DFT results

Calculations on Ni$_{6}$GeAl (space group P4/mmm) with PBE yield a cell volume per atom of 11 A^3/atom.
With LDA, we obtain for an atomically thin sheet of ordered GeS$_{0.5}$Se$_{0.5}$ (space group P2$_{1}$/m) (1-layer) a cleaving energy of 0.5 J/m^2.
Experimentally, bulk SiC (3C, F-43m) has a smallest direct gap of 6.0 eV (298 K). Calculations on 2H-silicon carbide (10-10) (space group P6$_{3}$mc) (10.7 Å slab, dangling bonds saturated with H) with rSCAN yield a theoretical direct band gap of 3.506 eV.
Calculations on Ga replacing Ge (site 1 of 2) in ordered Ge$_{1.5}$Si$_{1.5}$N$_{4}$ (space group C2) (1 in every 6 substituted) with SCAN yield a theoretical widest gap in the density of states around E$_{F}$ of 3.222 eV and a theoretical E$_{gap}$ (HOMO-LUMO) of 0.000 eV.
With HSE06@PBE, we obtain for KY$_{2}$AgO$_{4}$ (space group C2/m) a theoretical band gap E$_{g}$ of 3.6 eV.
Measurements on Pd (fcc (A1), Fm-3m) find a work function of 4.99 eV. With PBEsol, we obtain for the (001) face of Pd (palladium) (film 7.7 angstroms in thickness) a work function of 5.2 eV.
Calculations on a neutral missing O atom (site 5 of 8) in SiO$_{2}$ (silica) (space group P1) (24-atom cell, O-rich growth conditions) with PBE (remark: doubtful) yield an energy of formation of 5.6 eV.
Calculations on Nb$_{2}$TiVSe$_{8}$ (space group C2/m) with PBEsol yield an enthalpy of formation of -0.8 eV per atom.